First-principles data

## Ru4ScV3 (P4/mmm, No. 123)
DFT-r2SCAN results
d ln μ/d ln V of the magnetic moment μ: 4.88
bulk modulus: 212 GPa

## C17H15N2O3P (P-1)
DFT-HSE06 results
calculated smallest direct gap: 4.33 eV
calculated band gap with SOC: 4.33 eV

## As5Ba8I (I-4, No. 82)
r²SCAN+rVV10 results
in-plane (ab) hole effective mass: 1.3 m0
hole eff. mass (c direction): 0.57 m0

## Au2InPd2 (C2/m, No. 12)
DFT-r2SCAN results
E_form: -0.32 eV/atom

## TaNiPd (Cmcm)
DFT-r2SCAN results
mean net atomic charge of Ta from Bader analysis: 1.20 e
mean net atomic charge of Ni from Bader analysis: -0.65 e
mean net atomic charge of Pd from Bader analysis: -0.55 e

## Cu2FeRh5 (I4/mmm, No. 139)
DFT-r2SCAN results
PDOS(E_F) of iron 3d orbitals per eV per atom of Fe: 0.47
PDOS(E_F) of rhodium 4d orbitals per eV per atom of Rh: 1.07
PDOS(E_F) of copper 3d orbitals per eV per atom of Cu: 0.34

## Pd3PtZr4 (Pm, No. 6)
DFT-r2SCAN results
remark: metallic, and in good metals electrons carry most of the heat
Pugh ratio (K/G): 4.22
speed of longitudinal sound waves: 4.57 km/s
transverse wave speed c_T: 1.94 km/s
average speed of sound: 2.19 km/s
Debye temperature T_D: 245 K
theoretical minimum κ_L: 0.66 W m⁻¹ K⁻¹

## AuCeFrS3 (Cmcm, No. 63)
r²SCAN+rVV10 results
shortest Au–S distance: 2.42 Å
shortest Ce–S distance: 2.75 Å
shortest Fr–S distance: 3.56 Å

## LaFeSn2 (P-1), 119Sn Mössbauer spectrum
DFT-r2SCAN results
mean isomer shift δ with respect to CaSnO3 or SnO2: 1.86 mm/s

## Li3Ca2NpS6 (C2/m)
DFT-r2SCAN results
calculated smallest direct gap: 0.90 eV
calculated band gap with SOC: 0.85 eV

## Au4Ca3Y (Im-3m, No. 229)
DFT-r2SCAN results
ħω_p: 6.07 eV
Fermi-surface rms average of v_F: 7.20 ×10⁵ m/s
ρ_0λ product: 10.2 ×10⁻¹⁶ Ω m²

## Al2AuFeIr2Ti2 (P-4m2, No. 115)
DFT-r2SCAN results
N(E_F) with SOC: 0.46 per eV per atom